First-principles data

[GGA-PBEsol] NiCo2TaSi5, film, in (11-20) orientation,, with a thickness of about 8 Å, orientation given in the ordered crystal's own axes: electron work function = 4.79 eV